surface reaction CCCHCHCHO(ads) + O(ads) → CCCHCCHO(ads) + OH(ads) on Cu(111) | rev-vdW-DF2 (remark: not checked against measurements) | reaction energy relative to isolated adsorbed species, without coadsorbate interactions -0.20 eV
gaseous VO(OiPr)2, name: diisopropoxooxovanadium | B2GP-PLYP-D3(BJ)//ωB97X-D3(BJ) (remark: not checked against measurements) | vertical ionisation energy (VIE) 7.23 eV | adiabatic ionization potential 7.12 eV | E(neutral) − E(anion) with both at the neutral equilibrium geometry 0.41 eV | adiabatic EA 0.90 eV | VDE of the anion 1.36 eV
bilayer of MoSSe (S-Mo-Se from the bottom) sliding from AbA BaB to AbA CbC stacking, stacking listed bottom to top, anions in uppercase | optB86b-vdW (remark: not checked against measurements) | in-plane lattice constant held at the single-layer value 3.225 Å | change in the electrostatic potential discontinuity, top-side minus bottom-side vacuum -20.4 mV | switchable out-of-plane polarization P_2D (half the absolute change in dipole per area) 0.091 pC/m
O vacancy near the interface of HfO2/SiO2 on Si(110), 1.0 Å into the amorphous SiO2 from interface 2, the first interface of SiO2 with HfO2, at a site bonded to 2 Hf + 1 Si | TASK (remark: one site in one model; includes a wider rearrangement of the stack; the same calculation in HSE06 missed its lab check) | spacing of the (q/q−1) and (q+1/q) charge transition levels, U_eff = ε(q/q−1) − ε(q+1/q), at q = +1 -0.97 eV
extra H atom at an interstitial site near the amorphous HfO2/amorphous Al2O3 interface, distance to interface 2 = 0.3 Å, in a-Al2O3, CN(O) = 1 at q = +1, CN(Hf) = 2 at q = -1 | r2SCAN (remark: one site in one model; a metastable level in HSE06; not converged with the cell's size; the same calculation in HSE06 missed its lab check) | trap energy E_T − E_V for the 0/-1 transition, with respect to the a-HfO2 valence band 0.70 eV
Si2N2O [Cmc21, No. 36], substitutional B on the Si site complexed with O on the N site, charge 0, atom: Si with 2 O at 1.62 to 1.64 Å and 2 N at 1.72 Å, 1.6 Å from the defect | r2SCAN | ground-state partial charge on silicon from Bader analysis 3.16 e | Δq_Bader(Si) relative to the pristine bulk 0.03 e
Ni(CO)(ads) → Ni(ads) + CO(ads) on Ni(111) | harmonic transition-state theory on r2SCAN+rVV10//rev-vdW-DF2 (remark: the same calculation in rev-vdW-DF2 missed its lab check on barriers; the saddle has no imaginary mode on a rigid slab) | base-10 logarithm of the forward reaction rate constant in s⁻¹ at 200 °C 11.0 | base-10 logarithm of the forward reaction rate constant in s⁻¹ at 300 °C 11.3 | base-10 logarithm of the forward reaction rate constant in s⁻¹ at 400 °C 11.5 | log10(k_rev/s⁻¹) at 300 °C, per site at unit coverages 12.0
TaCl5/Co(0001), clean surface, associative (non-dissociative) adsorption at 1.19 nm⁻² | rev-vdW-DF2 (remark: the same calculation in r2SCAN+rVV10 missed its lab check) | E_slab+ads − E_slab − E_ads,free -2.71 eV
the reaction RuCl4(g) + 2/3 Al(CH3)3(g) → Ru(s) + 2/3 AlCl3(g) + 2 CH3Cl(g) | ωB97M(2) with measured sublimation enthalpies (remark: the same calculation in ωB97M-V missed its lab check) | ΔH(298 K) of reaction -4.05 eV
the gas-phase reaction [AlH2(SH)]2 → 2 AlH2(SH) | ωB97M(2)//PBE0-D3(BJ) (remark: not checked against measurements) | dissociation enthalpy (T = 298 K) 153.0 kJ/mol
triply charged cation [Fe(C2H3N)(H2O)5]³⁺ in water, octahedral, sextet, ligand bound by 1 N; ligand, in any protonation state: acetonitrile | B3LYP-D4/C-PCM with no outer waters | O–H distance for the bond involving the most positive hydrogen atom 0.974 Å | vibrational zero-point energy 445.9 kJ/mol | coordination number of iron 6
reaction Ir(MeCp)(chd)* → Ir(cyclo[C(CH2)CHCHCHCH])(chd)* + H* on Ir(211), chd: 1,3-cyclohexadiene | harmonic transition-state theory on RPBE//rev-vdW-DF2 | base-10 logarithm of the forward reaction rate constant in s⁻¹ at 200 °C -1.2 | base-10 logarithm of the forward reaction rate constant in s⁻¹ at 300 °C 1.3 | base-10 logarithm of the forward reaction rate constant in s⁻¹ at 400 °C 3.1 | log10 γ at 300 °C, γ = reaction probability per gas-surface collision -0.9